Relaxed structures from a DFT study of interstitial F at the 1/2⟨110⟩ 60° dislocation in Pt (Fm-3m)

They can include metastable forms and reference structures, such as a clean host or a free molecule. Learned potentials proposed many of the starting structures, and made any amorphous part.

The defect in the dipole's cell (FPt630), relaxed in PBEsol with the first 426 atoms held:
631
Lattice="42.2779 0 -0.6929 1.1936 27.1104 0.6847 0 0 8.3149" pbc="T T T"
Pt 19.886 1.14 -0.294
Pt 40.86 10.074 -0.264
Pt 42.398 12.442 -0.335
Pt 39.259 14.587 -0.259
Pt 14.929 1.365 -0.198
Pt 23.306 5.441 -0.23
Pt 25.012 7.633 -0.173
Pt 39.349 7.726 -0.17
Pt 36.134 9.88 -0.16
Pt 37.696 12.225 -0.211
Pt 41.211 3.319 -0.053
Pt 33.006 5.25 -0.098
Pt 37.839 5.403 -0.083
Pt 29.799 7.508 -0.136
Pt 34.577 7.553 -0.115
Pt 31.403 9.778 -0.118
Pt 26.667 9.852 -0.117
Pt 39.685 1.034 0.012
Pt 36.293 3.096 -0.031
Pt 23.578 12.271 -0.046
Pt 20.491 14.74 0.061
Pt 6.497 8.136 0.16
Pt 19.104 19.406 0.208
Pt 3.283 10.302 0.276
Pt 1.832 7.935 0.397
Pt 19.376 26.111 0.375
Pt 3.902 3.552 0.641
Pt 0.425 5.613 0.55
Pt 2.385 1.282 0.67
Pt 5.384 5.79 0.67
Pt 7.409 1.505 0.841
Pt 42.799 23.824 0.782
Pt 17.409 1.259 1.143
Pt 40.049 12.33 1.115
Pt 41.607 14.702 1.062
Pt 12.444 1.446 1.191
Pt 19.124 3.394 1.151
Pt 9.064 3.68 1.159
Pt 30.59 5.237 1.244
Pt 25.738 5.352 1.16
Pt 20.866 5.542 1.173
Pt 15.929 5.752 1.247
Pt 27.405 7.556 1.227
Pt 22.625 7.728 1.214
Pt 41.734 7.829 1.162
Pt 38.498 9.97 1.181
Pt 14.135 3.605 1.255
Pt 35.419 5.313 1.308
Pt 40.266 5.507 1.277
Pt 10.762 5.854 1.346
Pt 32.19 7.507 1.269
Pt 36.963 7.631 1.253
Pt 17.899 7.949 1.26
Pt 13.284 8.148 1.343
Pt 29.034 9.793 1.27
Pt 33.769 9.811 1.255
Pt 24.306 9.941 1.27
Pt 19.616 10.17 1.302
Pt 42.171 1.156 1.377
Pt 38.747 3.204 1.353
Pt 8.763 8.133 1.436
Pt 14.958 10.408 1.369
Pt 21.236 12.392 1.36
Pt 16.558 12.638 1.411
Pt 2.049 26.11 1.411
Pt 7.009 26.345 1.436
Pt 10.299 10.499 1.458
Pt 11.866 12.784 1.473
Pt 18.149 14.861 1.467
Pt 13.451 15.044 1.499
Pt 8.742 15.061 1.545
Pt 19.773 17.083 1.526
Pt 15.062 17.283 1.539
Pt 10.327 17.362 1.539
Pt 7.154 19.589 1.536
Pt 3.893 21.74 1.505
Pt 8.726 21.892 1.52
Pt 5.439 24.047 1.453
Pt 5.625 10.413 1.583
Pt 7.17 12.741 1.56
Pt 4.032 14.919 1.631
Pt 5.595 17.263 1.58
Pt 2.381 19.417 1.591
Pt 16.719 19.502 1.596
Pt 11.931 19.631 1.558
Pt 13.566 21.857 1.617
Pt 10.327 24.161 1.561
Pt 4.186 8.041 1.68
Pt 0.937 10.184 1.742
Pt 2.468 12.557 1.679
Pt 0.869 17.07 1.684
Pt 18.426 21.693 1.653
Pt 15.229 24.049 1.711
Pt 11.971 26.372 1.709
Pt 16.908 26.219 1.792
Pt 2.878 5.714 1.933
Pt 1.406 3.435 2.005
Pt 4.893 1.414 2.082
Pt 41.839 25.987 2.124
Pt 6.46 3.672 2.175
Pt 42.273 19.314 2.337
Pt 42.398 12.442 2.437
Pt 40.791 16.959 2.449
Pt 19.886 1.14 2.478
Pt 9.943 1.492 2.474
Pt 21.594 3.28 2.498
Pt 23.306 5.441 2.541
Pt 40.859 10.074 2.507
Pt 39.259 14.587 2.513
Pt 14.929 1.365 2.573
Pt 16.637 3.508 2.587
Pt 18.411 5.65 2.59
Pt 8.079 5.824 2.644
Pt 29.799 7.508 2.636
Pt 25.012 7.633 2.599
Pt 39.349 7.726 2.602
Pt 20.252 7.835 2.617
Pt 36.134 9.88 2.612
Pt 37.696 12.225 2.561
Pt 36.293 3.096 2.741
Pt 41.211 3.319 2.719
Pt 11.615 3.668 2.662
Pt 33.006 5.25 2.674
Pt 37.839 5.403 2.688
Pt 13.394 5.828 2.683
Pt 34.577 7.553 2.657
Pt 15.576 8.061 2.684
Pt 31.403 9.778 2.654
Pt 26.667 9.852 2.654
Pt 21.955 10.049 2.667
Pt 17.285 10.295 2.717
Pt 23.578 12.271 2.726
Pt 39.685 1.034 2.783
Pt 11.017 8.177 2.773
Pt 12.629 10.482 2.798
Pt 18.898 12.518 2.77
Pt 14.214 12.732 2.826
Pt 20.491 14.74 2.833
Pt 2.986 23.939 2.84
Pt 4.534 26.236 2.789
Pt 6.497 8.136 2.932
Pt 7.97 10.47 2.898
Pt 9.519 12.784 2.899
Pt 15.803 14.967 2.87
Pt 11.096 15.078 2.904
Pt 17.423 17.193 2.923
Pt 7.96 17.331 2.938
Pt 12.695 17.344 2.923
Pt 4.767 19.512 2.939
Pt 9.541 19.634 2.925
Pt 1.466 21.637 2.916
Pt 6.312 21.83 2.886
Pt 11.142 21.902 2.95
Pt 7.883 24.131 2.87
Pt 9.486 26.403 2.935
Pt 3.283 10.302 3.048
Pt 4.817 12.664 3.001
Pt 6.387 15.004 2.968
Pt 3.231 17.173 3.01
Pt 19.104 19.406 2.98
Pt 14.325 19.58 2.967
Pt 15.994 21.783 3.035
Pt 12.779 24.121 3.044
Pt 1.679 14.814 3.077
Pt 17.681 23.958 3.103
Pt 19.376 26.111 3.147
Pt 1.832 7.935 3.169
Pt 14.443 26.308 3.173
Pt 0.425 5.613 3.322
Pt 2.385 1.282 3.441
Pt 3.902 3.552 3.412
Pt 5.385 5.79 3.442
Pt 7.409 1.505 3.613
Pt 42.799 23.824 3.553
Pt 41.607 14.702 3.833
Pt 17.409 1.259 3.915
Pt 19.124 3.394 3.923
Pt 9.064 3.68 3.931
Pt 25.738 5.352 3.931
Pt 20.866 5.543 3.944
Pt 41.734 7.829 3.933
Pt 40.049 12.33 3.886
Pt 12.444 1.446 3.963
Pt 14.135 3.605 4.027
Pt 30.59 5.237 4.016
Pt 40.266 5.507 4.048
Pt 15.929 5.752 4.018
Pt 32.19 7.507 4.04
Pt 27.405 7.556 3.998
Pt 36.963 7.631 4.025
Pt 22.625 7.728 3.986
Pt 17.9 7.949 4.032
Pt 29.034 9.793 4.042
Pt 33.769 9.811 4.026
Pt 24.306 9.941 4.042
Pt 38.498 9.97 3.953
Pt 42.171 1.156 4.149
Pt 38.747 3.204 4.125
Pt 35.419 5.313 4.079
Pt 10.763 5.854 4.118
Pt 13.284 8.148 4.114
Pt 19.616 10.17 4.074
Pt 14.958 10.408 4.14
Pt 21.236 12.392 4.132
Pt 8.763 8.133 4.208
Pt 10.299 10.499 4.23
Pt 16.558 12.638 4.183
Pt 11.866 12.784 4.245
Pt 18.149 14.861 4.239
Pt 5.439 24.047 4.225
Pt 2.049 26.11 4.182
Pt 7.009 26.345 4.208
Pt 7.17 12.741 4.331
Pt 13.451 15.044 4.271
Pt 8.742 15.061 4.316
Pt 19.773 17.083 4.298
Pt 15.062 17.283 4.311
Pt 10.327 17.362 4.311
Pt 7.153 19.589 4.308
Pt 11.931 19.631 4.33
Pt 3.893 21.74 4.277
Pt 8.726 21.892 4.292
Pt 10.327 24.161 4.332
Pt 5.625 10.413 4.355
Pt 2.468 12.557 4.45
Pt 4.032 14.919 4.403
Pt 5.595 17.263 4.352
Pt 2.381 19.417 4.362
Pt 16.719 19.502 4.367
Pt 18.426 21.693 4.425
Pt 13.566 21.857 4.389
Pt 4.186 8.041 4.452
Pt 0.937 10.184 4.514
Pt 0.869 17.07 4.456
Pt 15.229 24.049 4.482
Pt 11.971 26.372 4.48
Pt 16.908 26.219 4.564
Pt 2.878 5.714 4.705
Pt 1.406 3.435 4.777
Pt 4.894 1.414 4.854
Pt 6.46 3.672 4.947
Pt 41.839 25.987 4.895
Pt 42.273 19.314 5.109
Pt 19.886 1.14 5.25
Pt 9.943 1.492 5.246
Pt 42.398 12.442 5.208
Pt 40.791 16.959 5.22
Pt 14.929 1.365 5.345
Pt 21.594 3.28 5.27
Pt 23.306 5.441 5.313
Pt 40.859 10.074 5.279
Pt 37.696 12.225 5.332
Pt 39.259 14.587 5.284
Pt 16.638 3.508 5.359
Pt 11.615 3.668 5.433
Pt 33.006 5.25 5.445
Pt 18.412 5.65 5.362
Pt 8.079 5.824 5.416
Pt 29.799 7.508 5.408
Pt 25.012 7.633 5.37
Pt 34.577 7.553 5.428
Pt 39.349 7.726 5.373
Pt 20.252 7.835 5.389
Pt 31.403 9.778 5.425
Pt 26.667 9.852 5.426
Pt 36.134 9.88 5.384
Pt 21.955 10.049 5.439
Pt 36.293 3.096 5.513
Pt 41.211 3.319 5.491
Pt 37.839 5.403 5.46
Pt 13.394 5.828 5.455
Pt 15.576 8.061 5.456
Pt 11.017 8.177 5.545
Pt 17.285 10.295 5.489
Pt 23.578 12.271 5.498
Pt 18.898 12.518 5.542
Pt 39.685 1.034 5.555
Pt 12.629 10.482 5.569
Pt 14.214 12.732 5.597
Pt 20.491 14.74 5.604
Pt 15.803 14.967 5.641
Pt 2.986 23.939 5.612
Pt 7.883 24.131 5.642
Pt 4.534 26.236 5.56
Pt 6.497 8.136 5.703
Pt 7.97 10.47 5.67
Pt 9.519 12.784 5.67
Pt 6.387 15.004 5.739
Pt 11.096 15.078 5.675
Pt 17.423 17.193 5.695
Pt 7.96 17.331 5.71
Pt 12.695 17.344 5.695
Pt 4.767 19.512 5.711
Pt 9.541 19.634 5.697
Pt 14.325 19.58 5.739
Pt 1.465 21.637 5.688
Pt 6.312 21.83 5.658
Pt 11.142 21.902 5.722
Pt 9.486 26.403 5.706
Pt 3.283 10.302 5.819
Pt 4.817 12.664 5.772
Pt 1.679 14.814 5.848
Pt 3.231 17.173 5.782
Pt 19.104 19.406 5.751
Pt 15.994 21.783 5.807
Pt 12.779 24.121 5.815
Pt 1.832 7.935 5.94
Pt 17.68 23.958 5.875
Pt 19.376 26.111 5.919
Pt 14.443 26.308 5.944
Pt 0.425 5.613 6.093
Pt 2.385 1.282 6.213
Pt 3.902 3.552 6.184
Pt 5.385 5.79 6.213
Pt 42.799 23.824 6.325
Pt 7.409 1.505 6.384
Pt 41.607 14.702 6.605
Pt 17.409 1.259 6.687
Pt 12.444 1.446 6.735
Pt 19.124 3.394 6.695
Pt 9.064 3.68 6.702
Pt 25.738 5.352 6.703
Pt 20.866 5.543 6.716
Pt 41.734 7.829 6.705
Pt 38.498 9.97 6.725
Pt 40.049 12.33 6.658
Pt 14.135 3.605 6.798
Pt 30.59 5.237 6.788
Pt 40.266 5.507 6.82
Pt 15.929 5.752 6.79
Pt 32.19 7.507 6.812
Pt 27.405 7.556 6.77
Pt 36.963 7.631 6.797
Pt 22.625 7.728 6.758
Pt 17.9 7.949 6.803
Pt 29.034 9.793 6.814
Pt 33.769 9.811 6.798
Pt 24.306 9.941 6.814
Pt 19.616 10.17 6.846
Pt 42.171 1.156 6.921
Pt 38.747 3.204 6.897
Pt 35.419 5.313 6.851
Pt 10.762 5.854 6.889
Pt 13.284 8.148 6.886
Pt 14.958 10.408 6.912
Pt 21.236 12.392 6.904
Pt 8.763 8.133 6.98
Pt 10.299 10.499 7.002
Pt 16.558 12.638 6.954
Pt 11.866 12.784 7.017
Pt 18.149 14.861 7.011
Pt 13.451 15.044 7.042
Pt 3.893 21.74 7.048
Pt 5.439 24.047 6.996
Pt 2.049 26.11 6.954
Pt 7.009 26.345 6.979
Pt 5.625 10.413 7.126
Pt 7.17 12.741 7.103
Pt 8.742 15.061 7.088
Pt 19.773 17.083 7.07
Pt 5.595 17.263 7.123
Pt 15.062 17.283 7.083
Pt 10.327 17.362 7.083
Pt 2.381 19.417 7.134
Pt 16.719 19.502 7.139
Pt 7.153 19.589 7.08
Pt 11.931 19.631 7.101
Pt 8.726 21.892 7.063
Pt 10.327 24.161 7.104
Pt 4.186 8.041 7.224
Pt 2.468 12.557 7.222
Pt 4.032 14.919 7.174
Pt 0.869 17.07 7.227
Pt 18.426 21.693 7.196
Pt 13.566 21.857 7.16
Pt 0.937 10.184 7.286
Pt 15.229 24.049 7.254
Pt 16.908 26.219 7.336
Pt 11.971 26.372 7.252
Pt 1.406 3.435 7.549
Pt 2.878 5.714 7.477
Pt 4.893 1.414 7.625
Pt 6.46 3.672 7.718
Pt 41.839 25.987 7.667
Pt 42.273 19.314 7.88
Pt 9.943 1.492 8.018
Pt 21.594 3.28 8.042
Pt 40.791 16.959 7.992
Pt 16.637 3.508 8.131
Pt 18.411 5.65 8.134
Pt 11.615 3.668 8.205
Pt 8.079 5.824 8.187
Pt 13.393 5.828 8.227
Pt 20.252 7.835 8.16
Pt 15.576 8.061 8.227
Pt 21.955 10.049 8.211
Pt 11.017 8.177 8.317
Pt 17.285 10.295 8.261
Pt 12.629 10.482 8.341
Pt 18.898 12.518 8.314
Pt 4.533 26.236 8.332
Pt 7.97 10.47 8.442
Pt 14.214 12.732 8.369
Pt 9.519 12.784 8.442
Pt 15.803 14.967 8.413
Pt 11.096 15.078 8.447
Pt 6.312 21.83 8.429
Pt 2.986 23.939 8.384
Pt 7.883 24.131 8.414
Pt 4.817 12.664 8.544
Pt 6.387 15.004 8.511
Pt 17.423 17.193 8.467
Pt 7.96 17.331 8.482
Pt 12.695 17.344 8.467
Pt 4.767 19.512 8.483
Pt 9.541 19.634 8.468
Pt 14.325 19.58 8.511
Pt 1.465 21.637 8.46
Pt 11.142 21.902 8.493
Pt 9.485 26.403 8.478
Pt 1.679 14.814 8.62
Pt 3.231 17.173 8.554
Pt 15.994 21.783 8.578
Pt 17.68 23.958 8.647
Pt 12.779 24.121 8.587
Pt 14.443 26.308 8.716
Pt 24.836 0.924 -0.336
Pt 26.518 3.077 -0.243
Pt 28.17 5.27 -0.174
Pt 34.565 14.392 -0.152
Pt 29.785 0.716 -0.146
Pt 31.399 2.973 -0.101
Pt 28.272 12.086 -0.08
Pt 32.989 12.07 -0.127
Pt 29.856 14.33 -0.062
Pt 31.427 16.586 -0.063
Pt 34.722 0.826 -0.011
Pt 25.168 14.49 0.003
Pt 26.758 16.717 0.037
Pt 22.107 16.954 0.112
Pt 28.404 18.981 0.068
Pt 23.783 19.172 0.155
Pt 25.619 21.384 0.19
Pt 20.832 21.598 0.249
Pt 27.542 23.55 0.218
Pt 22.587 23.762 0.278
Pt 24.325 25.896 0.286
Pt 29.314 25.654 0.369
Pt 32.751 23.373 0.634
Pt 34.339 25.658 0.676
Pt 39.366 25.885 0.735
Pt 37.881 23.632 0.772
Pt 36.482 21.354 0.865
Pt 41.323 21.528 0.868
Pt 22.363 1.033 1.05
Pt 39.901 19.202 1.006
Pt 27.315 0.817 1.119
Pt 24.06 3.179 1.108
Pt 38.444 16.843 1.125
Pt 28.967 2.998 1.224
Pt 35.345 12.136 1.22
Pt 36.915 14.481 1.18
Pt 35.222 19.008 1.164
Pt 32.259 0.749 1.33
Pt 33.842 3.024 1.329
Pt 30.629 12.052 1.287
Pt 25.923 12.164 1.322
Pt 32.213 14.329 1.283
Pt 33.768 16.644 1.258
Pt 30.67 18.943 1.329
Pt 37.221 0.934 1.395
Pt 27.512 14.398 1.357
Pt 22.829 14.61 1.418
Pt 29.087 16.647 1.376
Pt 24.435 16.829 1.463
Pt 26.101 19.058 1.501
Pt 28.008 21.27 1.53
Pt 21.452 19.293 1.572
Pt 23.232 21.492 1.612
Pt 30.108 23.489 1.65
Pt 25.063 23.656 1.623
Pt 20.132 23.864 1.699
Pt 26.817 25.786 1.665
Pt 21.847 26.008 1.718
Pt 31.856 25.608 1.945
Pt 35.413 23.556 2.111
Pt 36.894 25.795 2.104
Pt 34.052 21.305 2.187
F 30.454 21.388 2.179
Pt 40.345 23.717 2.175
Pt 38.896 21.433 2.26
Pt 24.84 0.925 2.435
Pt 26.518 3.082 2.533
Pt 37.547 19.095 2.464
Pt 29.799 0.737 2.627
Pt 28.17 5.272 2.598
Pt 32.989 12.066 2.644
Pt 34.567 14.382 2.617
Pt 36.105 16.735 2.576
Pt 32.924 18.91 2.622
Pt 31.405 2.981 2.673
Pt 28.272 12.087 2.691
Pt 29.856 14.337 2.707
Pt 31.422 16.602 2.702
Pt 34.746 0.843 2.765
Pt 25.167 14.487 2.774
Pt 26.757 16.712 2.81
Pt 28.408 18.977 2.817
Pt 22.107 16.953 2.884
Pt 23.784 19.174 2.926
Pt 25.636 21.392 2.969
Pt 20.836 21.6 3.025
Pt 27.613 23.549 2.975
Pt 22.596 23.765 3.05
Pt 24.331 25.9 3.058
Pt 29.332 25.69 3.152
Pt 32.887 23.497 3.389
Pt 34.409 25.706 3.447
Pt 39.372 25.885 3.511
Pt 36.489 21.35 3.634
Pt 41.318 21.529 3.637
Pt 37.887 23.632 3.551
Pt 31.907 21.142 3.723
Pt 22.363 1.034 3.821
Pt 39.901 19.203 3.778
Pt 27.319 0.815 3.892
Pt 24.06 3.18 3.88
Pt 38.445 16.84 3.896
Pt 35.213 18.994 3.934
Pt 28.97 2.996 3.998
Pt 35.345 12.13 3.992
Pt 32.21 14.323 4.047
Pt 36.913 14.479 3.952
Pt 33.769 16.619 4.022
Pt 32.255 0.747 4.106
Pt 33.842 3.024 4.106
Pt 30.628 12.049 4.057
Pt 25.92 12.16 4.094
Pt 27.508 14.391 4.129
Pt 29.086 16.634 4.146
Pt 30.649 18.875 4.116
Pt 37.215 0.93 4.171
Pt 22.83 14.61 4.19
Pt 24.435 16.831 4.235
Pt 26.103 19.065 4.268
Pt 21.451 19.291 4.343
Pt 28.037 21.277 4.274
Pt 23.241 21.494 4.377
Pt 30.196 23.454 4.427
Pt 25.079 23.661 4.389
Pt 26.823 25.785 4.432
Pt 20.133 23.864 4.47
Pt 21.847 26.008 4.488
Pt 31.86 25.597 4.728
Pt 35.375 23.534 4.894
Pt 40.342 23.717 4.949
Pt 36.875 25.783 4.886
Pt 38.893 21.431 5.039
Pt 34.091 21.232 5.062
Pt 24.838 0.925 5.207
Pt 37.548 19.094 5.231
Pt 26.52 3.074 5.304
Pt 36.105 16.73 5.346
Pt 29.788 0.715 5.401
Pt 31.4 2.973 5.446
Pt 28.17 5.269 5.37
Pt 32.987 12.068 5.416
Pt 34.565 14.377 5.391
Pt 32.917 18.889 5.426
Pt 34.708 0.815 5.537
Pt 28.271 12.084 5.463
Pt 29.855 14.325 5.478
Pt 25.169 14.494 5.545
Pt 31.428 16.571 5.476
Pt 26.762 16.726 5.581
Pt 28.398 18.969 5.606
Pt 22.108 16.954 5.655
Pt 23.783 19.174 5.697
Pt 30.254 21.16 5.702
Pt 25.622 21.387 5.732
Pt 27.571 23.536 5.737
Pt 20.84 21.599 5.794
Pt 22.592 23.762 5.82
Pt 24.324 25.9 5.826
Pt 29.312 25.661 5.915
Pt 32.683 23.269 6.178
Pt 34.304 25.63 6.217
Pt 37.871 23.628 6.322
Pt 39.361 25.883 6.282
Pt 36.473 21.35 6.411
Pt 41.319 21.529 6.407
Pt 39.902 19.201 6.549
Pt 22.363 1.033 6.593
Pt 27.316 0.796 6.67
Pt 24.059 3.18 6.65
Pt 36.913 14.48 6.725
Pt 38.444 16.842 6.669
Pt 35.219 18.99 6.706
Pt 28.966 2.989 6.768
Pt 30.629 12.046 6.83
Pt 35.345 12.132 6.765
Pt 32.211 14.323 6.826
Pt 33.769 16.632 6.796
Pt 32.233 0.723 6.874
Pt 37.205 0.927 6.938
Pt 33.837 3.017 6.873
Pt 25.921 12.163 6.865
Pt 27.508 14.392 6.9
Pt 29.085 16.622 6.919
Pt 30.673 18.859 6.927
Pt 22.829 14.61 6.961
Pt 24.436 16.832 7.006
Pt 26.104 19.069 7.046
Pt 21.451 19.291 7.114
Pt 28.024 21.294 7.133
Pt 23.238 21.492 7.156
Pt 30.051 23.361 7.242
Pt 25.059 23.658 7.16
Pt 20.13 23.864 7.241
Pt 26.805 25.782 7.201
Pt 21.846 26.007 7.261
Pt 31.806 25.535 7.485
Pt 36.856 25.781 7.649
Pt 35.361 23.55 7.653
Pt 40.342 23.717 7.719
Pt 34.08 21.27 7.772
Pt 38.902 21.432 7.807
Pt 37.548 19.1 8.005
Pt 31.472 21.213 8.022
Pt 36.104 16.735 8.121
Pt 32.929 18.914 8.199
